Simulation summary

* PbCdS2O6 in Pm: PBEsol heat of formation -1.3 eV/atom